Simulation summary

t-zirconia, lanthanum dopant on a zirconium site by r2SCAN with HSE06 band edges (remark: less sure for a partly filled d or f shell; the host's gap may be too narrow; this method missed its lab check) => ε(1+/1-) − Ev 1.34 eV, Ec − ε(1+/1-) 4.37 eV
the gas-phase protolysis Rh(MeCp)(chd) + HCOOH → Rh(HCOO)(chd) + MeCpH, MeCpH: 1-methylcyclopentadiene, chd: 1,3-cyclohexadiene by transition-state theory with Eckart tunneling on ωB97M-V//ωB97X-D3(BJ) (remark: this method missed its lab check on rates) => log₁₀ of the second-order rate constant (cm³ molecule⁻¹ s⁻¹) in the infinite-pressure limit at 100 °C -30.6, log₁₀ of the second-order rate constant (cm³ molecule⁻¹ s⁻¹) in the infinite-pressure limit at 200 °C -27.4, log₁₀ of the second-order rate constant (cm³ molecule⁻¹ s⁻¹) in the infinite-pressure limit at 300 °C -25.2, log₁₀ of the second-order rate constant (cm³ molecule⁻¹ s⁻¹) in the infinite-pressure limit at 400 °C -23.7
the reaction chd* → cyclo[CH2CHCHCHCHCH]* + H* on Rh(111) precovered with 1.9 (EtCp) per nm², 1.57 nm² cell, chd: 1,3-cyclohexadiene by optB88-vdW//rev-vdW-DF2 (remark: the same calculation in rev-vdW-DF2 missed its lab check on clean surfaces' barriers) => forward barrier Ea,fwd, referenced to the adsorbed reactant 0.45 eV
the reaction RuCl2* → RuCl* + Cl* on Ru/Si-terminated CsCl-type RuSi(110) precovered with 14.4 Si per nm², 0.97 nm² cell by RPBE//rev-vdW-DF2 (remark: an adsorbed state may be short-lived; the surface itself rearranges; the saddle has no imaginary mode on a rigid slab; a lower path, on which other bonds change too, may exist) => reverse Ea relative to isolated adsorbed products 1.02 eV
indium phosphide, phosphorus–phosphorus complex (P_In–P_In), charge +1, spin 1/2, about C1 symmetry, nucleus: P with 3 P at 2.18 to 2.26 Å, part of the defect, 2.63 Å from the atom with the most spin by HSE06 (remark: this charge is never the stable one) => Voronoi spin population of the atom 0.228 electrons, s contribution to the site's PAW-sphere spin magnetisation 0.079 electrons, p-projected spin magnetization within the atom's PAW sphere 0.096 electrons, d-projected spin magnetization within the atom's PAW sphere 0.002 electrons
diamond (carbon), nitrogen–magnesium complex (N_C–Mg_C), charge -1, C3v symmetry, atom: the defect's N, with 3 C and 1 Mg as neighbours by r2SCAN => largest eigenvalue of the on-site force-constant matrix (all other atoms held fixed) 46.8 eV/Å², middle eigenvalue of the on-site force-constant matrix with all other atoms held fixed 43.4 eV/Å², smallest eigenvalue of the on-site force-constant matrix with all other atoms held fixed 42.5 eV/Å²
reactant complex of the gas-phase ligand exchange Ti(N(CH3)2)4 + SiH2Cl2 → TiH(N(CH3)2)3 + SiHCl2N(CH3)2, singlet spin state by ωB97X-D3(BJ) => r_Si–N (bond formed during the reaction) 1.81 angstrom, Si-N Mayer bond order (bond formed by the reaction) 0.84
a free-standing (100) film of 7 cation layers cut from rock salt (Fm-3m) MgO, 3×3 cell, bare, doped with 1 Zn for Mg per 79 Å² cell, dopants in the outermost cation layer by r2SCAN on r2SCAN+rVV10 geometries (remark: the same calculation in r2SCAN+rVV10 missed its lab check) => Zn dopant segregation energy from the center of the film (negative favors segregation) -0.185 eV per Zn
aqueous ring-opening hydrolysis of Si(NH2)2NH(SiH2NH) (a cluster representing silicon nitride) via H3PO4-assisted Si–N cleavage at Si(NH2)2-NH, 1 M etchant, 3 more waters treated explicitly, associative channel by r2SCAN-D4/SMD//B3LYP-D4 (remark: this method missed its lab check; the change with temperature is unreliable; ωB97M-V's Si-N barriers are far below those from measured etch rates) => log10 of the pseudo-first-order Eyring rate constant per bond in s⁻¹ at 80 °C and 1 mol/L etchant 10.9, log10 of the pseudo-first-order Eyring rate constant per bond in s⁻¹ at 160 °C and 1 mol/L etchant 9.4
reaction Pt(CH3)3(Cp)* + H* → Pt(CH3)2(Cp)* + CH4* on Si-terminated PtSi(011) (axes b < a < c) precovered with 2.5 H per nm², slab cell with a surface area of 1.58 nm² by harmonic transition-state theory on optB88-vdW//rev-vdW-DF2 (remark: the same calculation in rev-vdW-DF2 missed its lab check on clean surfaces' barriers; may be too fast, as any rise to the separated fragments isn't counted) => log10 k_fwd (s⁻¹ per site, unit coverages) at 200 °C 2.6, log10 k_fwd (s⁻¹ per site, unit coverages) at 300 °C 4.3, log10 k_fwd (s⁻¹ per site, unit coverages) at 400 °C 5.5
Al2O3/4H-SiC(0001) stack, O atom (bonded to 4 Al at 1.88 to 2.02 Å; 4.5 Å from the defect's centre; 2.8 Å into the amorphous Al2O3 from the interface at the Si face (0001) of 4H-SiC) at interstitial H (charge +1; 1.2 Å into the amorphous Al2O3 from the interface at the Si face (0001) of 4H-SiC) in a stack by HSE06 (remark: one small model of the interface) => q_O (IAO, ground state) -0.85 e
shorted metal-ferroelectric-metal structure of Pca2_1 Hf0.5Zr0.5O2(001) with W(110) as top and bottom electrodes, 8 cation planes thick, ordered alloy, bcc W strained to fit the film, abrupt single-domain model, polarization counted from cubic fluorite, with Zr in place of all the outermost cations at its top interface, polarized toward the top interface by r2SCAN+rVV10 (remark: not checked against measurements) => zero-field out-of-plane polarisation of the structure at the film centre, referenced to the cubic fluorite phase 59.2 μC/cm², electric displacement field at the center of the film 60.6 μC/cm², relative change in out-of-plane lattice spacing from bulk to film center at the same in-plane lattice -0.3 %, bulk ⟨Δz⟩ (mean out-of-plane polar cation–anion offset) 0.29 angstrom
Si diffusion along the coincidence interface between Mo (110) and the Ta-terminated (0001) face of WC-type TaN, 15:14 supercell match, relative rotation 0.4°, with the strain (1.4% and -0.7%) applied to TaN by r2SCAN (remark: this method missed its lab check; an idealized interface) => segregation energy relative to the most stable site in bulk Mo (negative = favourable) -0.39 eV
V_O in amorphous In-Ta-O (In:Ta = 5:1 at. ratio) by r2SCAN (remark: a learned potential made the glass; not checked against measurements; the RPA puts such levels lower in energy; single trapped electrons weren't searched, and may be lower in hybrids; some of its traps are shallow in r2SCAN, and may ionise in a larger cell; at some sites another trap is over 1 eV lower) => standard deviation of the ε(+2/0) transition level across defect sites 0.59 eV, site-to-site variation (standard deviation) of the +2/0 level, after any energetically favorable hop at each charge 0.59 eV
the reaction MoF5(g) + 27/4 SiH2I2(g) → MoSi2(s) + 1/4 SiF4(g) + 4 SiFI3(g) + 1/2 SiHI3(g) + 13/2 H2(g) by RPBE//rev-vdW-DF2 (remark: this method missed its lab check, putting depositions too far uphill) => reaction energy without zero-point or thermal corrections -5.76 eV, reaction free energy ΔG(T = 200 °C, pi = 1 bar for each gas) -7.02 eV, reaction free energy ΔG(T = 300 °C, pi = 1 bar for each gas) -7.24 eV, reaction free energy ΔG(T = 400 °C, pi = 1 bar for each gas) -7.48 eV
SiH2OCH3* dissociation to SiHOCH3* + H* over Si-terminated HfSi(210) (lattice constants b < c < a) by rev-vdW-DF2 (remark: not checked against measurements) => reaction energy for separately adsorbed reactants and products 0.10 eV
gallium nitride, vacancy–manganese complex (V_N–Mn_Ga), charge -1, spin 2, about C1 symmetry, nucleus: Mn with 3 N at 2.10 to 2.14 Å, part of the defect and with the most spin by DD-PBE0 on HSE06 geometries (remark: not checked against measurements; may be spin-contaminated) => ⁵⁵Mn quadrupole coupling constant CQ -34.0 MHz
amorphous oxide of Ga and Zn in the atomic ratio 5:1, O atom (bonded to 2 Ga and 1 Zn at 1.83 to 1.92 Å), quenched structure 8, no defects by r2SCAN (remark: such values missed their lab check; a learned potential made the glass) => nuclear quadrupole coupling constant C_Q of ¹⁷O 5.42 MHz, EFG tensor asymmetry 0.32
gaseous Mo(OSiH2OSiH2N(CH3)2)(N(CH3)2)3 by ωB97X-D3(BJ) => dipole moment 3.43 D
θ-alumina, silicon–silicon complex (Si_Al–Si_Al), charge -1, spin 1/2, on the Al site with 4 O at a mean 1.77 Å and the Al site with 6 O at a mean 1.93 Å, about Cs symmetry, nucleus: O with 4 Al at 1.82 to 2.00 Å, 3.71 Å from the atom with the most spin, mean of 2 alike by r2SCAN on HSE06 geometries (remark: this charge is never the stable one) => ¹⁷O nuclear quadrupole coupling e²Qq/h -0.94 MHz, Voronoi spin population of the atom 0.032 electrons
amorphous oxide of In and Zn in the atomic ratio 1:5, O atom (bonded to 2 In and 2 Zn; 2.84 Å from the defect) at two interstitial H from a split H2 (charge 0; as one H on metal and a hydroxyl; the metals nearest to either H are Zn at 1.6 Å, Zn at 2.4 Å, Zn at 2.5 Å, In at 2.6 Å and In at 2.7 Å) by r2SCAN (remark: such values missed their lab check; a learned potential made the glass; includes a lasting rearrangement of the glass) => nuclear quadrupole coupling constant C_Q of ¹⁷O 3.90 MHz, EFG tensor asymmetry 0.80
orthorhombic molybdenum mononitride [Pnma], niobium diffusing by the vacancy mechanism, substituting for Mo, with an Mo vacancy partner, cell setting b < c < a by r2SCAN (remark: not checked against measurements; the perfect host can distort, which makes this less sure; activation energies built on it missed their lab check) => diffusion barrier along [010] 2.91 eV, upper bound on the migration barrier for three-dimensional diffusion 2.94 eV, energy of the highest solute–vacancy exchange transition state above the lowest-energy solute–vacancy pair 2.53 eV
oxygen vacancy near the HfSiO4/Si(001) interface, 0.9 Å into the amorphous HfSiO4 from interface 1, the upper (001) face of Si against HfSiO4, total charge +1, reaction: among the atoms of Si-H-Si, a step that breaks Si-H and forms Si-Si, O-Hf and O-H by HSE06 + transition-state theory with a kT/h prefactor (remark: one path at one site in one model; a more direct path may be much lower; not checked against measurements) => log10 kf (kf in s⁻¹, ZPE-corrected) at 125 °C -4.3, log10 kf (kf in s⁻¹, ZPE-corrected) at 400 °C 3.0, log10 of the backward rate constant in s⁻¹, including ZPE correction, at 125 °C -5.6, log10 of the backward rate constant in s⁻¹, including ZPE correction, at 400 °C 2.2
amorphous oxide of In and Ga in the atomic ratio 2:1, In atom (bonded to 6 O; 2.76 Å from the defect) at two interstitial H from a split H2 (charge 0; as one H on metal and a hydroxyl; the metals nearest to either H are In at 1.7 Å, Ga at 2.5 Å, In at 2.7 Å, In at 2.8 Å and In at 3.0 Å) by LAK on r2SCAN geometries (remark: such values missed their lab check, which had only other elements; a learned potential made the glass) => ¹¹⁵In NQCC (C_Q) -254 MHz
gas-phase silylation reaction Ta(N(CH3)2)5 + SiH2Cl2 → Ta(N(CH3)2)4(SiHCl2) + HN(CH3)2 by transition-state theory with Eckart tunneling on r2SCAN-D4//ωB97X-D3(BJ) (remark: not checked against measurements) => log₁₀ of the second-order rate constant (cm³ molecule⁻¹ s⁻¹) in the infinite-pressure limit at 100 °C -29.6, log₁₀ of the second-order rate constant (cm³ molecule⁻¹ s⁻¹) in the infinite-pressure limit at 200 °C -26.8, log₁₀ of the second-order rate constant (cm³ molecule⁻¹ s⁻¹) in the infinite-pressure limit at 300 °C -25.0, log₁₀ of the second-order rate constant (cm³ molecule⁻¹ s⁻¹) in the infinite-pressure limit at 400 °C -23.6
gas-phase decomplexation of tetrahydrofuran from MoO2Cl2(thf), thf: tetrahydrofuran by PBE0-D3(BJ)//ωB97X-D3(BJ) (remark: not checked against measurements) => BDE(0 K) 0.52 eV
CH3OH* → CH3* + OH* on Ir(111) precovered with 7.8 Cl atoms/nm², slab cell with a surface area of 1.03 nm² by harmonic transition-state theory on RPBE//rev-vdW-DF2 (remark: the search may have missed a lower arrangement of the layer; a lower path, on which other bonds change too, may exist) => common logarithm of the reaction probability per surface collision from the gas phase at 300 °C, layer blocking not included -32.4
reaction Cu(P(CH3)3)Cp(g) + 1/2 H2(g) → Cu(s) + CpH(g) + P(CH3)3(g) by optB88-vdW//rev-vdW-DF2 (remark: this method missed its lab check, putting depositions too far uphill) => reaction energy without zero-point or thermal corrections -0.38 eV, reaction free energy ΔG(T = 200 °C, pi = 1 bar for each gas) -0.68 eV, reaction free energy ΔG(T = 300 °C, pi = 1 bar for each gas) -0.75 eV, reaction free energy ΔG(T = 400 °C, pi = 1 bar for each gas) -0.81 eV
Sn adatom on freestanding monolayer 1T-HfS2 by HSE06 (remark: the spin is unsure; such sites, shapes and spins missed their lab check) => total spin magnetisation (q = 0) 2 μB, total spin magnetisation (q = -1) 3 μB
Si52N56H16 supercell representing Si-rich amorphous SiN:H with 13 at% H, reaction Si-N + HCl → Si-Cl + H-N of one molecule with one Si-N bond, at one 1.73 Å bond picked as typical, with the attacked Si bonded to 1 H, 2 N and 1 Si, and the leaving N to 3 Si at angles of 108° and 127° to the bond, at the transition state by r2SCAN+rVV10 (remark: the glass is a bond-switching model; the highest of 2 saddles; the attacked bond doesn't fully break; a higher saddle may lie on the way) => Si(attacked)–N(leaving) distance 1.98 angstrom, d(Si–Cl) between the attacked atom and the Cl from the molecule 2.42 angstrom, interatomic distance between the reacting molecule's Cl and the migrating H 2.02 angstrom, d(N_leaving–H_transferred) 1.04 angstrom
amorphous oxide of Ga and Zn in the atomic ratio 2:1, Ga atom (bonded to 4 O; 3.47 Å from the defect) at interstitial H (charge -1; as a hydroxyl; nearest metals Ga at 2.4 Å, Ga at 2.5 Å, Ga at 2.6 Å, Ga at 2.8 Å and Zn at 3.0 Å) by r2SCAN (remark: not checked against measurements; a learned potential made the glass; metals trap two of the electrons; includes a lasting rearrangement of the glass; without the cell's charged background, about 0.2 eV higher per unit of positive charge; with the core hole its sign may differ) => initial-state Ga 1s core-level binding energy shift relative to the Ga average in the defect-free film 0.30 eV, ΔEB(Ga 1s, initial state) with respect to the same site in the defect-free cell -0.20 eV
a-InGaZnO (In:Ga:Zn = 1:4:1), Ga atom (bonded to 5 O at 1.88 to 2.08 Å), quenched structure 3, no defects by r2SCAN (remark: such values missed their lab check; a learned potential made the glass) => nuclear quadrupole coupling constant C_Q of ⁷¹Ga 12.9 MHz, EFG tensor asymmetry 0.51